When Vac(Pd)⁰ (next to 2 Ni, 2 Pd and 6 Si) in IrPd₃Ni₄Si₈ (space group Cm) (32-atom cell, from the pure elements) is calculated with r2SCAN, the formation energy is 2.10 eV.

We ran PET-OMat-S (machine-learned potential) on AgHg₂GaSe₄ (space group I4̄2m) and found that its bulk modulus is 45 GPa.

We ran r2SCAN on the (100) surface of MgScGa (space group Pnma) (13.0 Å film) and found that its surface energy is 1.35 J/m².

We ran LDA on Ge(N) (6-fold site) in ZnHfN₂ (space group P3m1) (1 in 18) (remark: doubtful: it includes the strain energy of another functional's geometry) and found that its substitution energy is 5.38 eV.

We ran PBEsol on the BaSrZnAl (112̄0) surface (space group R3m) (8.9 Å film) and found that its computed band gap is 0.00 eV.

We ran HSE06 on a neutral W-on-Ta antisite (next to 12 Co, 3 Ta and 1 W) in Ta2NbWCo8 (space group P3m1) (36-atom cell, from the pure elements) (remark: doubtful: it includes the strain energy of another functional's geometry) and found that its formation energy is 0.28 eV.

We ran r2SCAN on ScZrPtPd (space group F4̄3m) and found that its formation energy is -0.98 eV per atom.

We ran MACE-MPA-0 (machine-learned potential) on Sc₅ZrN₆ (space group C2/m) and found that its lowest optical phonon at the zone centre (negative if imaginary) is 179.6 cm⁻¹.

We ran vdW-DF-cx on Ni(Cd) in cadmium carbodiimide (CdCN₂) (space group R3̄m) (1 in 8) and found that its computed widest gap near the Fermi level is 0.853 eV and its computed gap between filled and empty levels is 0.853 eV.

When a two-dimensional structure of Pb₈S₄TeSe₃ is calculated with r2SCAN, the hole mass (harmonic mean over directions) is 0.311 m_e and the energy of mixing from Pb2SSe and Pb2STe as such sheets is 1.041 meV/atom.

When the Hf₄AuGeN₂ (112̄0) surface (space group P6̄m2) (8.0 Å film) is calculated with HSEsol, the work function is 3.57 eV.

We ran HSE06 on Vac(Ga)⁰ (site 2 of 4) in Ga₈Al₃ (space group C2/m) (44-atom cell, Ga-rich) (remark: doubtful: it includes the strain energy of another functional's geometry) and found that its formation energy is -0.09 eV.

We ran HSE06 on Ga₂Si₂O₇ (space group P2₁/c) and found that its computed band gap is 5.81 eV.

When a neutral Sn vacancy (site 1 of 2) in AgSn2Sb3 (space group Cc) (36-atom cell) is calculated with PBEsol (remark: doubtful: a label or description may not fit the structure that was computed), the mean outward shift of the defect site's first shell of neighbours is -0.677 Å.

When Mg₃Y₂ (space group P4/mmm) is calculated with PET-MAD-S 1.6 (machine-learned potential), the formation energy is -0.10 eV per atom.

We ran HSE12 on the La₂In (001) surface (space group Pnma) (19.5 Å film) and found that its work function is 3.26 eV.

We ran HSE06 on the (110) surface of CsAuC2 (space group P4/mmm) (16.7 Å film) and found that its computed band gap is 2.70 eV.

We ran WC on the LaAgInGa (110) surface (space group F4̄3m) (12.6 Å film) and found that its work function is 3.59 eV.

When the CsYMnBr₆ (112̄0) surface (space group P312) (14.0 Å film) is calculated with r2SCAN, the electron affinity is 3.21 eV.

We ran r2SCAN on PtCu₆ (space group R3̄) and found that its density of states within about 0.4 eV of the Fermi level is 0.312 states/eV per atom.

When Ag3Cu2Al2 (space group R3m) is calculated with r2SCAN, the lattice constant a is 2.832 Å and the lattice constant c is 45.83 Å.

When the Ag₂GeTe₃ (110) surface (space group Cmc2₁) (19.8 Å film) is calculated with TASK, the ionization energy is 5.10 eV.

We ran revTPSS on MgAuO2 (space group Cmmm) and found that its density of states within about 0.4 eV of the Fermi level is 0.241 states/eV per atom.

We ran TM on the YSc₄ (110) surface (space group I4/m) (5.2 Å film) and found that its work function is 3.01 eV.